DFT results

GaAlO3 (Cm), N substituting for O (next to 3 Ga), 5.56% N by DFT (PBEsol) → lattice parameter along the a axis 12.11 angstrom, lattice parameter b 2.988 angstrom, length of lattice vector c 5.729 angstrom, average distance from the impurity site to the 3 nearest atoms 1.909 angstrom, ΔV_atom/V_atom 0.799 %
cubic ZnIn2S4 (Fd-3m) by DFT (PBE) → heat of formation -0.6 eV atom⁻¹
rhombohedral ordered SnS1.75Te0.25 (R3m, no. 160), indium replacing tin (In_{Sn}) (next to 6 S), 1 out of 8 by revPBE+D3(BJ) (remark: doubtful) → net magnetic moment of the simulation cell (spin only) 0.000 Bohr magnetons, largest atomic spin magnetic moment 0.000 Bohr magnetons
monoclinic ordered InSe0.75S0.25 (C2/m, no. 12), 2D form, 2-layer slab by r2SCAN+D3(BJ) → hole conductivity effective mass (directional harmonic mean) 3.666 m0
Hf2Ge, (101) film, about 8 Å thick, with Zn for the outermost Hf by DFT (PBE) → E_vac − E_F 4.2 eV
hexagonal Hf5Zr (P-6m2, no. 187), scandium replacing hafnium (Sc_{Hf}) (site 2 of 3), 1 out of 20 by DFT (PBE) → near-Fermi-level density of states (DOS, window half-width ≈ 0.4 eV) 0.835 states/eV per atom
gallium(III) nitride, neutral native nitrogen interstitial (N_{i}), biaxial ε_∥ = +3.6% on (0001), 36 atoms/cell by HSE06@PBE → calculated widest band gap in the vicinity of the Fermi level 1.518 eV, calculated energy separation between the highest filled and lowest empty states 1.518 eV, net magnetic moment of the simulation cell (spin only) 1 Bohr magnetons, largest atomic spin magnetic moment 0.215 Bohr magnetons [expt.: undoped GaN (P63mc): band gap = 3.44 eV (direct)]
monoclinic CSi3 (Cm, no. 8) by DFT (PBEsol) → near-Fermi-level density of states (DOS, window half-width ≈ 0.4 eV) 0.193 states/eV per atom
Al3Ag (Pm-3m) by EAM (force field) → V/N 17 Å3/atom
monoclinic Cd2P3Cl (C2/c, no. 15), (001) surface, 11.3 Å thick by SevenNet-l3i5+D3(BJ) (machine-learned potential) → surface energy 0.7 J m-2
HfTiN2 (Pmmn), neutral Ti vacancy, 32-atom cell by DFT (PBEsol) → near-Fermi-level density of states (DOS, window half-width ≈ 0.4 eV) 0.350 states/eV per atom
hexagonal HfSiC2 (P63mc, no. 186) by PET-MAD-S 1.6 (machine-learned potential) → V/N 13 Å3/atom
rhombohedral Sc2GaAlO6 (R3, no. 146), zinc replacing gallium (Zn_{Ga}), 1 out of 4 by DFT (PBEsol) → net magnetic moment of the simulation cell (spin only) 1 Bohr magnetons, largest atomic spin magnetic moment 0.112 Bohr magnetons
orthorhombic ordered NbAs0.5P0.5 (Imm2, no. 44) by r2SCAN meta-GGA → lattice parameter along the a axis 3.377 angstrom, lattice parameter b 3.419 angstrom, length of lattice vector c 11.62 angstrom, D_calc 7.221 g/cm³, average nearest-neighbor distance ⟨d_NN⟩ 2.563 angstrom, minimum interatomic distance 2.537 angstrom
lautite (CuAsS) by r2SCAN meta-GGA → near-Fermi-level density of states (DOS, window half-width ≈ 0.4 eV) 0.070 states/eV per atom
monoclinic In3Ga3Se2Te4 (Cm, no. 8), 2D form, 1L by PBE+D3(BJ) → heat of formation -0.3 eV atom⁻¹